formula & case & method & remark & etch product desorption energy [eV] \\
\hline
α-AlF3(01-12) at the pentacoordinated surface site & reaction Al(CH3)* + 2 F* → Al vacancy + AlF2(CH3)(g) at a top Al atom (originally bonded to 5 F), 1.92 nm² supercell & rev-vdW-DF2//r2SCAN+rVV10 & not checked against measurements; a state may be metastable & 3.69 \\
fluorinated monoclinic HfO2(-111), with 18.3 F per nm² & reaction Hf(CH3COO)* + 3 F* → Hf vacancy + HfF3(CH3COO)(g) at a top Hf atom (originally bonded to already come out onto the surface, 6.3 Å from its site, and has 6 F), in a rebuilt form of the surface, 1.31 nm² cell & rev-vdW-DF2//r2SCAN+rVV10 & not checked against measurements; a state may be metastable; the surface has many rebuilt forms, and lower ones may exist; the surface is metastable, as it has a lower form & 2.45 \\
fluorinated α-Al2O3(0001) with 10.2 F/nm² & reaction Al(acac)2* + F* → Al vacancy + AlF(acac)2(g) at a top Al atom (originally bonded to 3 F and 3 O), restructured surface, 1.37 nm² supercell & r2SCAN+rVV10 & not checked against measurements; crowded by its periodic images; the starting site has a lower form; the surface has many rebuilt forms, and lower ones may exist & 5.83 \\
HfF4(100) surface & reaction Hf(acac)3* + F* → Hf vacancy + HfF(acac)3(g) at a top Hf atom (originally bonded to 6 F), 1.52 nm² supercell & r2SCAN+rVV10 & not checked against measurements; a state may be metastable & 4.20 \\